* La2GeMoO8 in I-4, neutral La vacancy (site 2 of 2), 24-atom cell: PBEsol+SOC net spin magnetic moment per cell 2.99 μB, maximum spin magnetic moment on a single atom 0.519 μB, maximum absolute site-resolved orbital moment m_orb 0.001 μB
* AlAg5La6 in Cmmm, no. 65, (010) surface, 8.0 Å film: HSE06 hybrid DFT (remark: doubtful: it includes the strain energy of another functional's geometry) surface formation energy 0.74 J/m²
* MnLaCsCl6 in P312, no. 149, indium-on-manganese substitution, 1 in 6: r2SCAN meta-GGA net spin magnetic moment per cell 26 μB, maximum spin magnetic moment on a single atom 4.587 μB
* TiMn2O6 in P-31m, (10-10) surface, 8.3 Å film: r2SCAN+rVV10 (remark: not the ground state; doubtful: it includes the strain energy of another functional's geometry) surface formation energy 2.24 J/m²